First-principles data

Ti at the Σ13 (510)[001] symmetric tilt grain boundary in fcc Cu, one solute atom per 0.98 nm²; RPBE (remark: the same calculation in r2SCAN missed its lab check); segregation energy from a substitutional site in bulk Cu (negative if bound) (most stable site): -0.65 eV